DFT results

LDA gives hexagonal PtSSe in P6_3mc (fixed HfSSe cell) a calculated direct band gap of 1.009 eV.

r2SCAN predicts that orthorhombic Ti2Ru7 in Fmmm (fixed Ti2Al7 cell) has an average nearest-neighbor distance of 2.571 Å and a mean first-shell distance at the Ru site of 2.837 Å.